When Na3LiTeO5 (P-1) is calculated with r²SCAN, the density is 4.03 g/cm^3, the E$_{hull}$ (compound itself excluded from the hull) is -5 meV atom⁻¹ and the crystal binding energy relative to isolated atoms is 3.88 eV atom⁻¹.
We ran HSE06+D3 on ErOI (P4/nmm) and found that its density is 7.85 g/cm^3 and its E$_{hull}$ (compound itself excluded from the hull) is -142 meV atom⁻¹.
We ran HSE06 on Sc$_4$In$_2$O (I4/mmm) and found that its density is 4.93 g/cm^3 and its E$_{hull}$ (compound itself excluded from the hull) is 55 meV atom⁻¹.
When Mo$_3$Fe$_3$C (Fd-3m) is calculated with r²SCAN, the density is 8.87 g/cm^3, the E$_{hull}$ (compound itself excluded from the hull) is 56 meV atom⁻¹, the crystal binding energy relative to isolated atoms is 5.49 eV atom⁻¹ and the DOS(E$_F$) is 0.79 per eV per atom.
We ran r²SCAN on LaCo2B2 (I4/mmm) and found that its density is 7.01 g/cm^3, its E$_{hull}$ (compound itself excluded from the hull) is -56 meV atom⁻¹, its crystal binding energy relative to isolated atoms is 5.59 eV atom⁻¹ and its DOS(E$_F$) is 0.40 per eV per atom.
When Ba$_4$Zr$_3$TiO$_{12}$ (P4/mmm) is calculated with HSE06, the density is 6.20 g/cm^3 and the E$_{hull}$ (compound itself excluded from the hull) is 13 meV atom⁻¹.
In experiments on Bi2HgS4 (C2/m), the density is 7 g/cm³ (grumiplucite, calculated from X-ray cell). When grumiplucite (Bi2HgS4) (C2/m) is calculated with r²SCAN+rVV10, the density is 6.99 g/cm^3, the E$_{hull}$ (compound itself excluded from the hull) is -11 meV atom⁻¹ and the crystal binding energy relative to isolated atoms is 3.00 eV atom⁻¹.
When BaSi2-type SrGe$_2$ is calculated with r²SCAN, the density is 4.76 g/cm^3, the E$_{hull}$ (compound itself excluded from the hull) is 16 meV atom⁻¹ and the crystal binding energy relative to isolated atoms is 3.74 eV atom⁻¹.
When CuZnGaSe$_3$ (Cm) is calculated with r²SCAN+rVV10, the density is 5.52 g/cm^3, the E$_{hull}$ (compound itself excluded from the hull) is 15 meV atom⁻¹ and the crystal binding energy relative to isolated atoms is 3.46 eV atom⁻¹.
When Li$_2$SrAg$_2$Sb$_2$ (R-3m) is calculated with r²SCAN, the density is 5.73 g/cm^3, the E$_{hull}$ (compound itself excluded from the hull) is -15 meV atom⁻¹, the crystal binding energy relative to isolated atoms is 2.93 eV atom⁻¹ and the DOS(E$_F$) is 0.08 per eV per atom.
In the lab, RbSb (P212121) shows a density of 4.08 g/cm³ (X-ray). We ran r²SCAN on RbSb (P2$_1$2$_1$2$_1$) and found that its density is 3.96 g/cm^3, its E$_{hull}$ (compound itself excluded from the hull) is -38 meV atom⁻¹ and its crystal binding energy relative to isolated atoms is 2.22 eV atom⁻¹.
When MgMoF$_6$ (R-3) is calculated with r²SCAN+U, the density is 3.67 g/cm^3 and the E$_{hull}$ (compound itself excluded from the hull) is -35 meV atom⁻¹.
When LiYMgWO$_6$ (P2$_1$) is calculated with r²SCAN, the density is 5.96 g/cm^3, the E$_{hull}$ (compound itself excluded from the hull) is -3 meV atom⁻¹ and the crystal binding energy relative to isolated atoms is 6.18 eV atom⁻¹.
When Lu$_2$Co$_3$Al (R-3m) (spin-paired calculation) is calculated with r²SCAN, the density is 10.28 g/cm^3, the crystal binding energy relative to isolated atoms is 4.62 eV atom⁻¹ and the DOS(E$_F$) is 0.856 per eV per atom.
We ran r²SCAN on ScAs$_5$O$_{14}$ (P2$_1$/c) (spin-paired calculation) and found that its density is 3.92 g/cm^3 and its crystal binding energy relative to isolated atoms is 4.41 eV atom⁻¹.
Experimentally, ZnAs2 (P21/c) has a density of 5.08 g/cm³. We ran r²SCAN+rVV10 on ZnAs$_2$ (P2$_1$/c) and found that its density is 5.19 g/cm^3, its E$_{hull}$ (compound itself excluded from the hull) is -73 meV atom⁻¹ and its crystal binding energy relative to isolated atoms is 2.80 eV atom⁻¹.